## SrS6 (space group C2/c)
LDA results
ΔHf: -0.75 eV atom⁻¹

## barium metal, (0001) surface slab, approximately 14 Å thick, with Eu on the outermost Ba sites
LDA+U results
magnetic moment: 3.66 μB per atom

## tetragonal scheelite BiVO4 (space group I41/a), Y substituting for V, 12.5% Y
HSE06 results
calculated maximum gap around the Fermi energy: 2.413 eV
calculated HOMO-LUMO energy gap ΔEHL: 2.413 eV

## Lu5Tl3 (space group P63/mcm), neutral Tl vacancy, 32-atom cell, Tl-rich
PBEsol results
formation energy E_f: 2.17 eV

## ScAl2N3 (space group Cm), neutral N vacancy defect (Vac_{N}) (site 1 of 6), 36 atoms/cell
B3LYP results
calculated HOMO-LUMO energy gap ΔEHL: 1.688 eV
total spin moment per cell: 1 μB
highest spin moment of any atom: 0.156 μB

## half-Heusler VRuSb(110), 8.4 Å slab
r²SCAN results
valence band maximum below the vacuum level: 4.39 eV

## VSnS4 (space group C2/m)
rVV10 results
ΔHf: -0.66 eV atom⁻¹

## MgZrIrIn(110) (space group F-43m), 4.6 Å slab
SCAN+rVV10 results
remark: doubtful: it includes the strain energy of another functional's geometry
E_surf: 1.68 J/m2

## Ca2Cu4SiGe (space group P-3m1), (10-10) surface, 10.6 Å film
HSE06 results
remark: doubtful: it includes the strain energy of another functional's geometry
E_surf: 1.22 J/m2

## LaHfSbO6 (space group P312), (11-20) surface, 5.4 Å film
PBEsol results
EA: 4.27 eV

## HgZnSe2, (100) surface slab, t_film ≈ 11 Å, surface ∥ parent {10-10}_hex
SCAN+rVV10 results
calculated direct gap Eg,dir: 1.098 eV

## GeSi2C3 (space group Cm), neutral Ge on the C site (Ge_{C}) (site 1 of 3), 54 atoms per supercell, pure elements as reference
PBEsol results
formation energy E_f: 1.69 eV

## La2IrPd (space group P4/mmm)
PBEsol results
atomic volume: 22.9 A^3/atom

## Mg7InSn2(100) (space group I4/mmm), 7.2 Å slab
MS-B86bl results
DOS near EF (about ±0.2 eV): 0.298 states/eV per atom

## Ta6GaSb (space group Pm-3), neutral Sb on the Ta site (Sb_{Ta}), 32 atoms/cell
OFR2 results
DOS near EF (about ±0.4 eV): 0.752 states/eV per atom

## W3MoC4 (space group P-6m2), neutral C vacancy defect (Vac_{C}) (next to 3 Mo and 3 W), 32 atoms/cell
HISS results
DOS near EF (about ±0.4 eV): 0.130 states/eV per atom